{"compound": "ZnSiN2", "space_group": "R-3m", "system": "(11-20) surface, 7.1 Å film", "method": "GGA-PBE", "calculated smallest direct gap [eV]": 0.193}
{"compound": "AlAs₂Ga₃Sb₂", "space_group": "P3m1, #156", "system": "point defect Se(Sb) (site 2 of 2), substitution level 1/8", "method": "DFT-LDA", "lattice constant a [Å]": 4.112, "lattice constant c [Å]": 13.55, "mean distance from the doped site to its 4 nearest neighbours [Å]": 2.555, "change in volume per atom [%]": -0.791}
{"compound": "PrScAgZn", "space_group": "P4mm", "method": "GGA-PBEsol", "lattice constant a [Å]": 3.329, "lattice constant c [Å]": 7.498, "density [g/cm³]": 7.178, "mean distance to the nearest neighbour [Å]": 2.914, "shortest distance between two atoms [Å]": 2.827}
{"compound": "antifluorite Rb₂Se", "system": "(111) facet, 9.2-Å-thick slab", "method": "r²SCAN+rVV10", "ionization potential [eV]": 3.20}
{"compound": "Au₂CuSn₃", "space_group": "P3̄m1, #164", "system": "(101̄0) facet, 7.4-Å-thick slab", "method": "GGA-PBEsol", "surface energy [J/m2]": 0.82}
{"compound": "F₄Pd", "space_group": "I4₁md, #109", "system": "point defect Pt(Pd), substitution level 1/6", "method": "GGA-PBEsol", "lattice constant a [Å]": 6.598, "lattice constant c [Å]": 5.911, "mean distance from the doped site to its 6 nearest neighbours [Å]": 1.943, "change in volume per atom [%]": 0.360}
{"compound": "SnSi7", "space_group": "P-4m2", "system": "neutral Sn-on-Si antisite (site 1 of 4), 32-atom cell", "method": "GGA-PBE", "mean outward shift of the defect site's first shell of neighbours [Å]": 0.166, "largest shift of a host atom [Å]": 0.182}
{"compound": "RbLuSe2", "space_group": "R-3m", "system": "(11-20) surface, 4.2 Å film", "method": "HSE06@PBE", "calculated band gap [eV]": 3.42}
{"compound": "HfNbS₄", "space_group": "P3̄m1, #164", "system": "neutral point defect Vac(Hf), 24-atom cell, chemical potentials of the pure elements", "method": "SevenNet-l3i5 (machine-learned potential)", "remark": "doubtful: it includes the strain energy of another functional's geometry", "formation energy [eV]": 8.19}
{"compound": "AlCu₃In₂O₆", "space_group": "C2/m, #12", "system": "(010) facet, 4.7-Å-thick slab", "method": "GGA-PBEsol", "electron affinity [eV]": 3.95}
{"compound": "tetragonal C₂La", "space_group": "I4/mmm, #139", "system": "neutral point defect Oᵢ, in the carbon-rich limit, using a cell of 24 atoms", "method": "GGA-PBEsol", "formation energy [eV]": -2.71}
{"compound": "SSeTeZn₃", "space_group": "P3m1, #156", "system": "(112̄0) facet, 6.0-Å-thick slab", "method": "MACE-MPA-0 (machine-learned potential)", "surface energy [J/m2]": 0.26}